DFT results

BN (F-43m), C on B's site, charge +1, Td symmetry; DFT-r2SCAN; average distance between the defect C atom and 4 neighboring N atoms 1.507 Å; total magnetic moment (spin contribution) 0 μB